* K4P3 (space group Cmcm, #63), r2SCAN structure, axes a < b < c: LAK (remark: without dispersion, so weakly bound layers or chains may lie too far apart) product ρλ of resistivity and mean free path (constant mean free path, along a) 29.2 ×10⁻¹⁶ Ω m², product ρλ of resistivity and mean free path (constant mean free path, along b) 1040 ×10⁻¹⁶ Ω m², product ρλ of resistivity and mean free path (constant mean free path, along c) 222 ×10⁻¹⁶ Ω m², product ρλ of resistivity and mean free path (constant mean free path, from the conductivity's mean over directions) 75.6 ×10⁻¹⁶ Ω m²
* polar o-phase (Pca21) HfO2 (101) film with 8 layers of metal ions and vacuum on both sides, polar axis c, with 1 × (O replaced by 2 F) on each face per 36 Å² cell: r²SCAN on r²SCAN+rVV10 geometries (remark: not checked against measurements; includes the effect of the field from its faces' net charge; it may have no barrier to the lower form; only metastable) excess energy per surface area (mean of both faces, relative to the crystal and free HF and H2O at 0 K) 0.611 J/m², energy relative to the bulk monoclinic (P21/c) phase and free HF and H2O at 0 K 235.2 meV per cation, energy change from the bare film (per O replaced by 2 F, taking up HF and giving off H2O, negative if favorable) -3.379 eV
* gas-phase dissociation TiCp2Cl⁻ → TiCpCl + Cp⁻: ωB97M-V//ωB97X-D3(BJ) (remark: not checked against measurements) dissociation energy at 0 K 2.62 eV
* amorphous SiO2 with 4.1 OH per 100 Å² of surface, MoO2Cl2 adsorbed on a full inhibitor layer of benzotriazole (bound by benzotriazole + OH* → C6H4N3* + H2O; 2.1 per nm²), 1.45 nm² cell, gas at 10 Pa: transition-state theory on rev-vdW-DF2//r²SCAN+rVV10 (remark: not checked against measurements; one patch of a glass that a learned potential made; the slab has a lower form; with estimated vibrations) log10 of the equilibrium fractional coverage by the intact molecule, ignoring reactions (400 °C) -6.2
* tetragonal (P42/nmc) HfO2 with Al on 12.5% of the cation sites and compensating vacancies on 3.12% of the O sites, with the dopants filling adjacent cation planes in turn, normal to the polar phase's c axis, stress-free, Hf28Al4O62 cell: HSE06 (remark: the same calculation in r2SCAN+rVV10 missed its lab check; the tetragonal cell is distorted, and is tetragonal only on average) mean static permittivity (at fixed strain) 23.8, lowest principal static permittivity (at fixed strain) 16.4, middle principal static permittivity (at fixed strain) 23.2, highest principal static permittivity (at fixed strain) 31.7
* beta-silicon nitride, Si-vacancy pair (Si(N)–V(N)), charge +1, spin 1/2, on the N site with 3 Si at a mean 1.73 Å and the N site with 3 Si at a mean 1.74 Å, about C1 symmetry, nucleus: Si with 4 N at 1.72 to 1.73 Å, 2.9 Å from the atom with the most spin: DD-PBE0 on HSE06 geometries (remark: the isotropic part lacks core polarization) isotropic ²⁹Si hyperfine coupling a -24.8 MHz, axial ²⁹Si hyperfine coupling b (A∥ = a + 2b) -2.15 MHz
* clean Si(001)-2×1, reaction PH3(g) → PH2* + H* (dissociative adsorption) at neighbouring atoms of two dimers in one row (bare Si and bare Si), 2.36 nm² cell: HSE06-D3(BJ)//r²SCAN+rVV10 (remark: r2SCAN+rVV10 missed its lab check on barriers; the path was followed in a higher electronic state) activation barrier (from the adsorbed state) 0.53 eV, transition-state energy (relative to the separated reactants) -0.90 eV, reverse barrier 1.35 eV
* oxygen vacancy complexed with 2 H in the vicinity of the interface of amorphous Al2O3 with bixbyite-type In2O3(001), 5.2 Å into the amorphous Al2O3 from interface 1: r²SCAN (remark: one site in one model; a nearby site is lower; a lower state of another sort isn't counted; a lower structure may be missing; the passivant doesn't stay bonded at the defect; includes a wider rearrangement of the stack; not checked against measurements) binding energy (positive if bound) relative to 2 separate atoms of interstitial H 4.9 Å into the amorphous Al2O3 (Fermi level at the VBM of bixbyite In2O3) 1.16 eV
* bare (110) face of RuAl, surface Ru atom (bonded to H, 6 Al and 4 Ru, and to Si of the adsorbate; 0.1 Å above the adsorbate-free surface's top heavy atom) beside reacted SiHMe3 (split into C2H6Si (on Ru), H (on Ru) and CH3 (on Ru)), coverage 1.00 per nm²: r²SCAN ΔSCF on r²SCAN+rVV10 geometries (remark: its lab check passed, but had no case like this; other products may be lower) core-level Ru 3d5/2 binding-energy shift (relative to the substrate's own line) 0.40 eV, initial-state part of the Ru 3d5/2 shift (relative to the substrate's own line) 0.30 eV, final-state (screening) part of the Ru 3d5/2 shift (relative to the substrate's own line) 0.10 eV
* gas-phase dissociative ionization e⁻ + ZrCpMe → ZrCp⁺ + CH3 + 2 e⁻: B2GP-PLYP-D3(BJ)//ωB97X-D3(BJ) (remark: not checked against measurements) thermochemical threshold energy at 0 K 8.48 eV
* InGaZnO4 (IGZO) (space group P2/m, #10), Al-vacancy pair (Al(Zn)–V(O)), with its cations ordered, on the O site with 3 In + 1 Zn neighbours at a mean 2.12 Å, net spin 1 μB at charge +2 and 0 μB at charge +1, in a metastable form at charge +1: DD-r²SCAN (remark: one charge is never the lowest (negative U); the pair isn't bound at some charges; such values missed their lab check) vertical emission energy if radiative (electron capture at charge +2) 0.17 eV, vertical photoionization energy (electron release from charge +1) 1.97 eV, vertical emission energy if radiative (hole capture at charge +1) 2.11 eV, vertical photoionization energy (hole release from charge +2) 3.91 eV
* Pca2₁ HfO2 with Sc on 3.12% and Nb on 3.12% of the cation sites, stress-free, one quasi-random Hf30ScNbO64 cell, uniform polarization reversal through the tetragonal structure: PBEsol (remark: the same calculation in r2SCAN+rVV10 missed its lab check; real films switch at far lower fields) intrinsic coercive field from the path's steepest slope (forward) 17.6 MV/cm, intrinsic coercive field from the path's steepest slope (backward) 17.4 MV/cm
* SiO2 on Si0.75Ge0.25(001) strained to the silicon lattice, Si dangling bond (backed by two Si and one Ge, a model of the Pb1 centre) near the interface, 1.0 Å into the Si0.75Ge0.25 from interface 1, total charge 0, reaction: Si• + HF → Si-F + H: r²SCAN + harmonic transition-state theory (remark: one path at one site in one model; a route with other bond changes is lower; an end point may not be fully relaxed; more than one step, with one saddle converged; only H's modes are counted; no tunnelling; not checked against measurements) kinetic isotope effect on the reverse rate, hydrogen over deuterium (at 125 °C) 1.3, kinetic isotope effect on the reverse rate, hydrogen over deuterium (at 400 °C) 1.4
* TaN (tantalum nitride) (space group P-6m2, #187), WC-type structure, in compression along [0001], other stresses relaxed: r²SCAN (remark: past the first instability in r2SCAN) volume change (at 22% compressive strain) -12.0 %, volume change (at 24% compressive strain) -12.5 %, volume change (at 25% compressive strain) -11.5 %, volume change (at 25.5% compressive strain) -10.7 %, volume change (at 26% compressive strain) -8.8 %
* Al- and F-doped o-HfO2 (Pca2₁), Al on 12.5% of cation sites and F on 6.25% of anion sites, stress-free, one quasi-random Hf28Al4O60F4 cell, uniform polarization reversal with oxygen crossing the cation planes, through Pbcm: r²SCAN+rVV10 (remark: not checked against measurements; a more distorted form of the stress-free polar phase is lower) switching barrier 155.3 meV per formula unit, energy of the reversed state relative to the start, with the dopants left in place 10.6 meV per formula unit, spontaneous polarization (half the charge switched along c) 82.2 μC/cm²
* Re2Zr (space group P63/mmc, #194), r2SCAN structure: r²SCAN + Boltzmann transport with a constant mean free path (remark: this method missed its lab check; the bands' parts of the mean Hall coefficient nearly cancel, so unequal scattering could change even its sign) apparent carrier density from the size of the mean Hall coefficient at 295 K 9.58 ×10²² cm⁻³, Hall mobility at 295 K per nm of mean free path 0.564 cm²/(V s)